Computed values

| Crystal | Case | Functional | Remark | Result |
|---|---|---|---|---|
| Cl-covered Si(110) | reaction GeH4(g) + Cl* → H* + GeH3Cl(g) (exchange with a surface group; the two bonds swap partners) at a surface Si atom, 1.25 nm² cell | r2SCAN+rVV10 | not checked against measurements; includes the strain of a crowded layer | activation barrier (from the adsorbed state) 2.41 eV; transition-state energy (relative to the separated reactants) 2.24 eV; reverse barrier (from the adsorbed products) 2.70 eV; overall barrier (largest rise from any state to a later one, desorption included) 2.41 eV |
| α-quartz SiO2(0001) with 9.7 geminal silanols per nm² | etch step (*O)2SiF2 + CF4(g) → (*O)SiF3 + *OCF3 (CF4 breaking the Si-O back bond), 1.44 nm² cell | rev-vdW-DF2//r2SCAN+rVV10 | r2SCAN+rVV10 missed its lab check on barriers; a lower path may exist | activation barrier (from the adsorbed state) 4.17 eV; transition-state energy (relative to the separated reactants) 4.03 eV; reverse barrier 2.05 eV; overall barrier (largest rise from any state to a later one) 4.17 eV |
| (2×1)-reconstructed Si₀.₅Ge₀.₅(100) with each dimer atom capped by one Cl | reaction SiH3Me → SiH2Me* + H* (SiH3Me = methylsilane), cell footprint 1.22 nm² | HSE06-D3(BJ)//r2SCAN+rVV10 | r2SCAN+rVV10 missed its lab check on barriers; one random arrangement of the alloy | activation barrier (from the adsorbed state) 1.73 eV; transition-state energy (relative to the separated reactants) 1.50 eV |
| amorphous Si₃N₄ surface with 4.3 NH₂ nm⁻² and 4.3 NH nm⁻² | reaction PhCOOH → C7H5O2* + H* (by O-H scission, opening one of the surface's Si-N bonds; PhCOOH = benzoic acid), cell footprint 1.16 nm² | HSE06-D3(BJ)//r2SCAN+rVV10 | r2SCAN+rVV10 missed its lab check on barriers; its edge-sharing tetrahedra may be unusually reactive; one patch of a glass that a learned potential made; the saddle covers only part of the step; the slab has a lower form | activation barrier (from the adsorbed state) 0.53 eV; transition-state energy (relative to the separated reactants) -0.71 eV |